Within LAK, andalusite-type Al2GeO5 (remark: doubtful: it includes the strain energy of another functional's geometry) is found to have a formation enthalpy of -2.81 eV atom⁻¹.